Calculated properties

1. orthorhombic tungsten diphosphide (#36), tungsten-site strontium, 1 out of 12: PBEsol electronic density of states near the Fermi level (within about 0.4 eV) 0.259 states/eV per atom
2. MgY3Ir3Zn2 (Amm2), (010) surface, 18.3 Å film: HSE06 E_vac − E_F 2.87 eV
3. tetragonal C4 Nb1 Ta4 (#87), (001)-oriented surface, film thickness 4.4 Å: HSE06 E_vac − E_F 3.39 eV
4. tetragonal Ba1 Ge2 Pt1 Sn1 (#107), platinum-site palladium, 1 out of 5: PBEsol energy of substitution 0.27 eV
5. orthorhombic In1 Ni2 Zr2 (#65): HSE06 computed E_g 0.00 eV
6. hexagonal Ge3 Sc1 (#194): r2SCAN a 5.682 Å, lattice parameter c 5.264 Å, crystallographic density D_x 5.932 g/cc, avg. NN distance r_NN 2.804 Å, average distance from Ge to its 12 nearest neighbors 2.969 Å
7. monoclinic Au1 Ga1 S2 (#9), gallium-site aluminum, 1 out of 8: HSE06 a 8.618 Å, unit-cell parameter b 8.734 Å, lattice parameter c 6.357 Å, mean dopant-site bond length (CN = 4) 2.286 Å, ΔV_atom/V_atom -0.145 %
8. CoPSe (P213), neutral Co-on-Se antisite, 48-atom cell, from the pure elements: r2SCAN formation enthalpy 3.47 eV
9. hexagonal Al3 Pd5 (#193), neutral xenon in an interstitial position, periodic cell with 32 atoms: rSCAN electronic density of states near the Fermi level (within about 0.4 eV) 0.279 states/eV per atom
10. tetragonal Ag1 Ba5 (#123), (101)-oriented surface, film thickness 8.1 Å: r2SCAN avg. NN distance r_NN 3.628 Å, slab thickness between the outermost nuclei 8.149 Å, smallest interatomic separation 2.769 Å
11. InAlBi2 (I-42d), Sn substituting for In, 1 in 8: r2SCAN energy of substitution 0.69 eV
12. cubic Au7 Ni1 (#225), neutral nickel vacancy, supercell size: 32 atoms, chemical potential limit: Ni-rich: MACE-MPA-0 (machine-learned potential) formation enthalpy 0.12 eV
13. tetragonal Al1 Pd2 Sc1 Sr1 (#119), neutral strontium self-interstitial, 25 atoms per supercell, pure elements as reference: SevenNet-0 (machine-learned potential) formation enthalpy 2.93 eV
14. tetragonal Ca1 La2 Mg5 (#139), (100)-oriented surface, film thickness 5.0 Å: r2SCAN (remark: doubtful: the cells may differ in a second way, such as a distortion that only some of them made, so their differences needn't come from the stated change) E_surf 0.69 J m⁻²
15. monoclinic Hf1 N4 Ti1 Zr2 (#12), neutral titanium vacancy, periodic cell with 32 atoms: r2SCAN electronic density of states near the Fermi level (within about 0.4 eV) 0.304 states/eV per atom
16. purple plague (AuAl2) (Fm-3m), Mg substituting for Al, 1 in 32: r2SCAN (remark: doubtful) electronic density of states near the Fermi level (within about 0.4 eV) 0.330 states/eV per atom
17. Ag6Sn5 (C2/m): PBEsol electronic density of states near the Fermi level (within about 0.4 eV) 0.352 states/eV per atom
18. rhombohedral Ir3 Mg2 Ta2 (#166), iridium-site platinum (11-fold site), 1 out of 12: r2SCAN+SOC (remark: doubtful: it includes the strain energy of another functional's geometry) energy of substitution -0.10 eV
19. α-molybdic anhydride (#62), oxygen-site germanium (site 1 of 3), 8.33% Ge doping: HSE06 computed energy gap between occupied and unoccupied states 0.000 eV
20. Ru3PtGa4 (R-3m), (10-10) surface, 4.9 Å film: r2SCAN avg. NN distance r_NN 2.527 Å, slab thickness between the outermost nuclei 3.744 Å, smallest interatomic separation 2.489 Å
21. tetragonal Ac1 N4 V1 Zn2 (#121), (100)-oriented surface, film thickness 10.7 Å: BEEF-vdW (remark: doubtful: it includes the strain energy of another functional's geometry) E_surf 1.19 J m⁻²
22. Ti4MnCu (P4/mmm), Hf substituting for Ti (13-fold site), 1 in 16: PET-OMat-S (machine-learned potential) energy of substitution 0.34 eV
23. tetragonal platinum (#139), yttrium substitutional, 1 out of 36: r2SCAN a 2.794 Å, lattice parameter c 3.972 Å, mean dopant-site bond length (CN = 12) 2.825 Å, ΔV_atom/V_atom 1.385 %
24. rhombohedral Bi1 Sc2 Se1 (#166): PBEsol c13 59.31 GPa, c33 119.2 GPa, c44 60.73 GPa, Poisson's ratio (Voigt–Reuss–Hill average) 0.266, polycrystalline longitudinal sound velocity 4.374 km s⁻¹, isotropic aggregate V_S 2.471 km s⁻¹
25. hexagonal B4 Ca1 V1 (#191), neutral calcium vacancy, periodic cell with 24 atoms: revTPSS electronic density of states near the Fermi level (within about 0.4 eV) 0.270 states/eV per atom
26. tetragonal Au2 Cu1 Ta1 (#99), (110)-oriented surface, film thickness 10.1 Å: PBEsol E_vac − E_F 4.72 eV
27. Ti4NiCu (P4/mmm), Zn substituting for Ni, 1 in 4: MS-PBEl (remark: doubtful: it includes the strain energy of another functional's geometry) energy of substitution 0.53 eV
28. trigonal Hg2 Se1 Te5 Zn4 (#156): TASK computed largest energy gap near the Fermi level 0.587 eV, computed energy gap between occupied and unoccupied states 0.587 eV
29. BaCuO6I (P312), S substituting for O, 16.7% S: PBEsol+DMFT largest screened d-shell local moment in the paramagnetic phase 0.898 Bohr magnetons, maximum short-time (τ = 0) d-shell moment 1.078 Bohr magnetons
30. orthorhombic La1 S1 Se2 Yb1 (#36): SOGGA bulk elastic modulus 71 GPa
31. orthorhombic Mg4 Ni1 Zn1 (#69), zinc-site tin, 1 out of 4: optB88-vdW electronic density of states near the Fermi level (within about 0.4 eV) 0.399 states/eV per atom
32. SrSeO4 (P21/c): LAK (remark: doubtful: it includes the strain energy of another functional's geometry) E_form -1.93 eV/atom; vs experimental value: formation enthalpy = -1143 kJ/mol (298 K)